Computed values

ordered In0.125Al0.875N [#8], interstitial Si (Si_i), atomically ordered alloy by DD-RSH-CAM => d_min(Si–N), q = +2 1.70 angstrom, d_min(Si–N), q = 0 1.65 angstrom, d_min(Si–N), q = -1 1.71 angstrom, d_min(Si–N), q = -2 1.81 angstrom